Computed values

Within r²SCAN, Ti3Mn2 (space group P4/mmm) (remark: doubtful) is found to have a largest spin moment on one atom of 2.200 μB.
Within rev-vdW-DF2, a (11-20)-oriented MoRuGe surface (space group P-6m2) (4.2 Å film) (remark: doubtful: it includes the strain energy of another functional's geometry) is found to have a surface energy of 2.19 J/m².
Within vdW-DF-cx, Ag4Hg2Ge2TeS3Se4 (space group P1) (remark: doubtful: it includes the strain energy of another functional's geometry) is found to have an energy of formation of -0.19 eV per atom.
a (100)-oriented Ti2NiZn5 surface (space group I4/mmm) (7.7 Å film) was studied in HSE06, where its computed band gap equals 0.00 eV.
Si-site Mn in nickel disilicide (NiSi2) (space group Fm-3m) (1 in 16) was studied in GAM, where its substitution energy equals 0.75 eV.
Within r²SCAN+D3(BJ)-ATM, neutral Li on the Tc site in LiTcF6 (space group Fm-3m) (32-atom cell, from the pure elements) is found to have a defect formation energy of 8.82 eV.
Within r²SCAN, a (110)-oriented Pt3AuZn2 surface (space group P4/mmm) (6.0 Å film) is found to have a surface energy of 1.63 J/m².
The (101) surface of Y5RhAu4 (space group P4/mmm) (10.3 Å film) was studied in vdW-DF (remark: doubtful: it includes the strain energy of another functional's geometry), where its surface energy equals 1.44 J/m².
Co2AgAl (space group P3m1) was studied in PET-OMat-S (machine-learned potential) (remark: without LO-TO splitting), where its top optical phonon equals 312 cm⁻¹.
Neutral Zn on the Cd site (site 1 of 5) in Mg2Cd5ZnS8 (space group Cm) (32-atom cell, from the pure elements) was studied in r²SCAN+D4, where its defect formation energy equals -0.22 eV.
Within MACE-MPA-0 (machine-learned potential), BaNi2Si (space group R-3m) is found to have an elastic constant C44 of 13.15 GPa, a Poisson's ratio (Hill average) of 0.315, a longitudinal speed of sound in a polycrystal of 4.349 km/s, a transverse speed of sound in a polycrystal of 2.262 km/s and an elastic Debye temperature of 276.4 K.
Within MACE-MPA-0 (machine-learned potential), CSi3 (space group Pmmn) (remark: doubtful: it relaxed to a cell whose proportions differ from the given one's by over 8%) is found to have a volume of 14.5 Å³ per atom.
Hf3Sc3Ru4Ni2 (space group I4/mmm) was studied in PBEsol, where its density equals 10.35 g/cm³, its mean distance to the nearest neighbour equals 2.735 Å, its lattice constant a equals 4.516 Å, its lattice constant c equals 18.77 Å, its mean distance from Sc to its 8 nearest neighbours equals 2.747 Å and its mean distance from Hf to its 8 nearest neighbours equals 2.747 Å.
a (110)-oriented CrTi2Te4 surface (space group C2/m) (7.2 Å film) was studied in PBEsol, where its surface energy equals 0.71 J/m².
a (110)-oriented Ti2NbIn surface (space group P4/mmm) (9.4 Å film) was studied in PBEsol, where its surface energy equals 1.90 J/m².
Within PBEsol, CeTeF (space group P4/nmm) is found to have a density of states within about 0.4 eV of the Fermi level of 2.387 states/eV per atom, a spin polarisation near the Fermi level of 88.01 % and a largest spin moment on one atom of 0.949 μB.
KInIBr2 (space group P1) was studied in LDA (remark: doubtful), where its mean electron mass equals 0.46 electron masses.
Ni-site Fe in Ru2NiCuAl4 (space group Cm) (1 in 4) was studied in HSE12s, where its density of states within about 0.4 eV of the Fermi level equals 0.272 states/eV per atom.
a (100)-oriented MgLa2Y surface (space group C2/m) (13.1 Å film) was studied in HISS (remark: doubtful: it includes the strain energy of another functional's geometry), where its surface energy equals 0.81 J/m².
Pb substituting for Si in 1T-SiTe2 (space group P-3m1) (1 in 9) was studied in rSCAN, where its density of states within about 0.4 eV of the Fermi level equals 0.411 states/eV per atom.
Se-site P (site 2 of 2) in Ge3Se2Te (space group P3m1) (1 in 8) was studied in MACE-MPA-0 (machine-learned potential) (remark: doubtful: it includes the strain energy of another functional's geometry), where its substitution energy equals 0.88 eV.
ZrIr3Ge4 (space group Pm) was studied in r²SCAN, where its volume equals 16.8 Å³ per atom.
BaSrMgS2Br2 (space group Cmcm) was studied in PET-MAD-S 1.6 (machine-learned potential), where its shear modulus (Hill average) equals 18.11 GPa, its Young's modulus (Hill average) equals 47.21 GPa, its highest zone-centre vibration of the computed cell equals 383.4 cm⁻¹, its energy of mixing from Ba2MgS2Br2 and Sr2MgS2Br2 in the I4/mmm structure equals 4.977 meV/atom, its Poisson's ratio (Hill average) equals 0.304 and its longitudinal speed of sound in a polycrystal equals 4.020 km/s.
Within r²SCAN-L, MgBeSi2As2P2 (space group C2) is found to have an energy of formation of -0.34 eV per atom.
Within r²SCAN, a (100)-oriented Nb2CuSi2 surface (space group Immm) (3.7 Å film) is found to have a work function of 4.19 eV.
a (100)-oriented BaAu2InSn surface (space group I-4m2) (9.3 Å film) was studied in PBEsol, where its work function equals 3.84 eV.
Within TPSS, In-site Ti (next to 3 As and 1 Sb) in InAl2As2Sb (space group Pm) (1 in 4) is found to have a net spin moment of the cell of 1 μB and a largest spin moment on one atom of 0.820 μB.
Within r²SCAN, a (110)-oriented Hf4ZrC5 surface (space group I4/m) (15.5 Å film) is found to have a work function of 3.82 eV.
Within rVV10, Al-site Ge (next to 6 Al, 1 Co, 1 Cu and 4 W) in W4CoCuAl10 (space group Pmmm) (10% Ge) is found to have a density of states within about 0.4 eV of the Fermi level of 0.411 states/eV per atom, a spin polarisation near the Fermi level of -35.18 %, a net spin moment of the cell of 1.242 μB and a largest spin moment on one atom of 1.097 μB.
LaCoGeN (space group P4/nmm) was studied in MACE-MPA-0 (machine-learned potential), where its energy of formation equals -0.84 eV per atom.
Within HSE06@PBE, Al6As5P (space group Cm) is found to have a computed band gap of 2.09 eV.
A neutral Li interstitial in CsVS2O8 (space group P-3) (36-atom cell) was studied in vdW-DF-cx, where its net spin moment of the cell equals 7 μB and its largest spin moment on one atom equals 2.131 μB.